Simulation summary

[PBEsol] Mn₅FeSn₂ in Amm2: total magnetic moment per atom = 1.2 μ_B/atom
[PBEsol] FeCoNi in I4mm (remark: doubtful: it includes the strain energy of another functional's geometry): formation energy from the elements = 0.1 eV per atom
[HSE06] CdO, two-dimensional structure: VBM depth below vacuum = 4.9 eV
[r2SCAN] Al₅BAs₆ in P3m1: electron band mass = 0.12 m₀
[PBEsol] LiZnPS4 in I-4, -4.5% biaxial strain in the (001) plane, other dimensions held (remark: without LO-TO splitting): highest phonon wavenumber at q = 0 (without LO–TO splitting) = 560 1/cm
[SCAN] wurtzite BP in P6₃mc, -0.5% biaxial strain in the (0001) plane: directional harmonic mean hole mass ⟨1/m_h*⟩⁻¹ = 0.357 m₀, strain energy E_s = 0.955 meV/atom, ⟨σ_∥⟩ (tension positive) = -2.550 GPa
[vdW-DF-cx] CaCNAs in R3m: electron band mass = 1.40 m₀
[PBEsol] PbSrFeBiO₆ in F-43m, at 9 GPa (remark: not the ground state): density of states N(E) averaged over approximately E_F ± 0.2 eV = 0.343 states/eV per atom, spin polarization ratio near the Fermi energy = -80.74 %, maximum site-projected spin moment = 2.306 μ_B